Simulation summary

With PBEsol, we obtain for Nb3MoAl4 [#42] a lattice constant a of 6.721 Å, a b lattice parameter of 6.729 Å, a c lattice constant of 11.65 Å, a ρ of 6.083 g cm⁻³ and an average distance from each atom to its closest neighbor of 2.731 Å.